First-principles data

Calculations on Ta on Al's site in amorphous AlN with HSE06 hybrid DFT (remark: this method missed its lab check in oxides; a learned potential made the glass; only 3 of 6 sites gave a value; often inside a band) yield a standard deviation over sites of the vertical level above valence band (charge 0 to -1) of 0.23 eV. With r2SCAN meta-GGA, we obtain for a-Si$_{0.65}$Ge$_{0.26}$P$_{0.09}$O$_{2.045}$ (remark: a learned potential made the glass) a static dielectric constant of 4.291.